Simulation summary

Formula	Space group	Case	Functional	Frequency of the lowest Γ-point optical mode (negative values denote imaginary frequencies) [1/cm]
AgCuSn2	P4/mmm, no. 123	-	WC	42.72
Ti2CuGe	P4/mmm	+0.5% biaxial strain in the (001) plane	optPBE-vdW	110.9
PH4Br	P4/nmm	+1.5% shear strain between [100] and [001]	rVV10	60.22
ordered InAs0.25Sb0.75	Pmm2, no. 25	(001) biaxial strain, ε = +2%	vdW-DF2	35.92
chalcopyrite magnesium silicon arsenide	-	ε_biax = +3% in the (001) plane, all other strains zero	DFT (PBEsol)	80.01
SnGe2C	R3m, no. 160	-	PET-OMAD-S (machine-learned potential)	75.38
CaRh2GaSi	I4mm, no. 107	at 15 GPa	PET-OMat-S (machine-learned potential)	164.8
CdHg3ZnTe5	R3m, no. 160	-	PET-OMAD-S (machine-learned potential)	13.28